Computed values

Crystal; Case; Functional; Remark; Distance of closest approach at 300 eV [Å]; Distance of closest approach at 1000 eV [Å]; Distance of closest approach at 3000 eV [Å]
rubidium–iridium neutral-atom pair in isolation; lowest-lying state found, central collision (b = 0), energy in the centre-of-mass frame; scalar-relativistic PBE0; not checked against measurements; 0.944; 0.702; 0.515